{"formula": "InGaZnO4 (amorphous, quench rate = 3 K/ps)", "case": "O atom (neighbours In at 2.05 Å (which has 5 O), In at 2.06 Å (4 O), In at 2.17 Å (5 O); 3.0 Å from the defect) at an O vacancy (charge +2; the missing O was bonded to 2 In, 1 Ga and 1 Zn; nearest metals In at 2.4 Å, In at 2.5 Å, Zn at 2.5 Å, Ga at 2.9 Å and Ga at 3.4 Å)", "xc": "LAK on r2SCAN geometries", "remark": "such values missed their lab check; a learned potential made the glass", "¹⁷O NMR quadrupolar coupling parameter C_Q [MHz]": 6.01, "EFG asymmetry parameter η": 0.36}